Calculated properties

Ru₂Al₃ [I4/mmm], antisite mixing between the sublattices, LRO parameter η = 0.00 (η = 1 perfectly ordered, η = 0 random), spins initialized parallel
functional: r²SCAN on PBEsol geometries
remark: the lattice partly rebuilt itself on relaxing; a cell changed shape, which a film might not allow; this functional tends to overestimate metals' moments; relaxed without spin
mean size of an atom's magnetic moment: 0.01 μB
largest size of an atom's magnetic moment: 0.28 μB

Si–Br bond cleavage by F⁻ in Si(SiH₃)₃–Br (a cluster model of halogen-etched silicon) in aqueous solution, 1 extra explicit H2O, 1 M etchant, associative mechanism
functional: PBE0-D3(BJ)/SMD//B3LYP-D4
remark: this method missed its lab check; the change with temperature is unreliable; rough, as its top isn't a saddle; with so few waters the barrier may be far off
log10 of the Eyring rate per bond in s⁻¹ (80 °C, 1 mol/L of etchant): 7.5

hydrogenated a-SiCN containing 21 atom % H (Si₄₆N₃₂C₂₆H₂₈ supercell), reaction Si-C + HCl → Si-Cl + H-C of one molecule with one Si-C bond, 1.92 Å bond taken as typical, attacked Si (1 H, 1 N, 2 C), leaving C (4 Si, at 97°, 111° and 119° to the bond)
functional: r²SCAN+rVV10
remark: this method missed its lab check on reaction energies; the glass is a bond-switching model; this glass's gap and easiest reactions may be those of defects; the molecule splits at another bond first
free energy of reaction (each gas at 1 bar, 25 °C): 0.80 eV
free energy of reaction (each gas at 1 bar, 400 °C): 1.41 eV
free energy of reaction (each gas at 1 bar, 900 °C): 2.20 eV

clean β-Ga₂O₃(010) surface, surface Ga atom (bonded to 5 O; 1.7 Å below the adsorbate-free surface's top heavy atom) beside reacted AlMe3 (split into C2H6Al (on Ga and O) and CH3 (on Ga)), adsorbed at a surface density of 0.73 × 10¹⁴ per cm²
functional: PBEsol ΔSCF on r²SCAN+rVV10 geometries
remark: its lab check passed, but had no case like this; the surface is metastable, as it has a lower form; its calibration, in a metal, may not carry over; other products may be lower
core-level Ga 2p3/2 binding energy (from the vacuum level of the adsorbate-free surface, calibrated to one measured line): 1123.31 eV

reaction Ir(EtCp)(cod)* + O* → Ir(cod)* + cyclo[C(CH2CH3)(O)CHCHCHCH]* on Ir(211), cod: 1,5-cyclooctadiene
functional: rev-vdW-DF2
remark: this method puts whole depositions too far uphill; an adsorbate's ring lies on the surface, and has nearly left its metal
reaction energy (each species adsorbed separately): -0.74 eV

a-Ga-Zn-O (cation ratio Ga:Zn = 5:1), O atom (neighbours Ga at 1.83 Å (which has 4 O), Ga at 1.86 Å (4 O), Ga at 1.99 Å (5 O); 2.38 Å from the defect) at an O vacancy holding one H (charge +1; as H on metal; the missing O was bonded to 3 Ga; nearest metals Ga at 1.7 Å, Ga at 2.3 Å, Ga at 2.5 Å, Ga at 2.9 Å and Ga at 3.3 Å)
functional: r²SCAN ΔSCF
remark: not checked against measurements; a learned potential made the glass; without the cell's charged background, about 0.2 eV higher per unit of positive charge
core-level O 1s binding-energy shift (relative to its element's mean in the defect-free film): 0.29 eV

elementary step SiH₃CH₃* → CH₃* + SiH₃* over (Ni,Si)-terminated NiSi(010) indexed with b < a < c
functional: r²SCAN+rVV10//rev-vdW-DF2
remark: the same calculation in rev-vdW-DF2 missed its lab check
activation barrier from the adsorbed reactant: 0.83 eV
energy of the transition state relative to the gas-phase reactant: -0.24 eV

gaseous MnCp(CO)2(PH3), name: dicarbonyl(cyclopentadienyl)(phosphine)manganese
functional: binary-encounter-Bethe (BEB) theory on Hartree-Fock orbitals with an ωB97M-V threshold
remark: not checked against measurements; its ionization threshold is unsure
total electron-impact ionization cross section at 50 eV: 21.0 Å²
total electron-impact ionization cross section at 70 eV: 22.9 Å²
total electron-impact ionization cross section at 100 eV: 23.0 Å²
total electron-impact ionization cross section at 200 eV: 19.1 Å²
total electron-impact ionization cross section at 500 eV: 11.7 Å²
total electron-impact ionization cross section at 1000 eV: 7.21 Å²

the aqueous cleavage of the Zr-O bond of ZrF3-OSi(OH)3 (a cluster model of a silicate of Zr) by H3PO4, 3 further explicit waters, etchant at 1 mol/L, a path on which the metal first binds the new group
functional: ωB97M-V/SMD//B3LYP-D4
remark: this method missed its lab check; includes the metal's uptake of water; the metal may hold too few waters; forms with a further bridge, which can be much lower, were left out
electronic energy of the product complex relative to the separated reactants: -154.5 kJ/mol

Ge vacancy near the SiO₂/Si₀.₇₅Ge₀.₂₅(110) interface (Si₀.₇₅Ge₀.₂₅ strained to Si), depth in Si₀.₇₅Ge₀.₂₅ = 6.8 Å relative to interface 1, first-shell neighbours 1×Ge, 3×Si
functional: HSE06
remark: one site in one model; this method missed its lab check
isotropic Si-29 hyperfine coupling of the atom with the most spin (charge state +1): -267.6 MHz

reaction Ti(N(CH3)2)3Cp(g) + 33/8 SiH2Cl2(g) → TiSi(s) + 2 SiHCl3(g) + 3 CH3NCH2(g) + 9/8 SiCl2(g) + 5/2 C2H4(g) + 17/8 H2(g)
functional: ωB97M-V with measured sublimation enthalpies and rev-vdW-DF2's formation energy of the solid
remark: this method missed its lab check
reaction enthalpy at 298 K: 4.60 eV

gas-phase reaction Mo((CH3)3CN)2(N(CH3)2)2 + SiH3OH → Mo((CH3)3CNH)((CH3)3CN)(N(CH3)2)2(OSiH3), second reactant: a molecular model of a lone silanol, in its smallest model; surface modeled: silica
functional: transition-state theory with Eckart tunneling on r²SCAN-D4//ωB97X-D3(BJ)
remark: not checked against measurements
log10 of the rate constant in cm³ molecule⁻¹ s⁻¹ (100 °C, high-pressure limit): -16.7
log10 of the rate constant in cm³ molecule⁻¹ s⁻¹ (200 °C, high-pressure limit): -16.5
log10 of the rate constant in cm³ molecule⁻¹ s⁻¹ (300 °C, high-pressure limit): -16.4
log10 of the rate constant in cm³ molecule⁻¹ s⁻¹ (400 °C, high-pressure limit): -16.3

HfB₂ [P6/mmm], Oᵢ migration, along the slowest direction, in the (001) plane
functional: RPBE + harmonic transition-state theory on rescaled r²SCAN geometries and vibrations
remark: not checked against measurements; most of the impurity would be trapped at vacancies, so a measured diffusivity would be lower
log10 of the diffusivity in m²/s (100 °C): -19.6
log10 of the diffusivity in m²/s (400 °C): -13.8
log10 of the diffusivity in m²/s (800 °C): -11.2
activation energy of diffusion (Arrhenius slope at 400 °C): 0.96 eV
log10 of the diffusion prefactor D0 in m²/s (400 °C): -6.7

gaseous Ru(dmpd), name: (2,4-dimethylpentadienyl)ruthenium
functional: G0W0@ωB97X-D3(BJ)//ωB97X-D3(BJ)
remark: not checked against measurements
binding energy of occupied level 7 (counted from the highest, with levels of like energy grouped): 8.8 eV
binding energy of occupied level 8 (counted from the highest, with levels of like energy grouped): 9.1 eV
binding energy of occupied level 9 (counted from the highest, with levels of like energy grouped): 9.5 eV
binding energy of occupied level 10 (counted from the highest, with levels of like energy grouped): 9.7 eV
binding energy of occupied level 11 (counted from the highest, with levels of like energy grouped): 11.0 eV
binding energy of occupied level 12 (counted from the highest, with levels of like energy grouped): 12.0 eV

Re [P6₃/mmc], free-standing wire, 0.74 nm across and running along [0001],, periodic cell of 13 atoms, current parallel to the wire, at 300 K
functional: r2SCAN
remark: not checked against measurements; magnetic here, unlike the bulk, perhaps spuriously
ballistic conductance: 4.73 G₀
ballistic conductance per cross-sectional area: 0.856 ×10¹⁵ S/m²
ratio to the bulk's ballistic conductance per area: 0.566
ratio to the bulk's conductivity (at the same constant relaxation time): 0.335
share of the ballistic conductance in the majority spin channel: 81 %

rhombohedral LaAlO₃ [R3̄c], N-for-O substitution complexed with a Hf-for-Al substitution (NO–HfAl), charge +2, atom: N with 1 O at 1.55 Å, 1 Al at 1.91 Å, 1 Hf at 2.13 Å and 4 La at 2.48 to 3.31 Å, part of the defect
functional: HSE06 ΔSCF on r²SCAN geometries
remark: such values missed their lab check
core-level N 1s binding-energy shift (relative to N on O's site at charge -1): 3.81 eV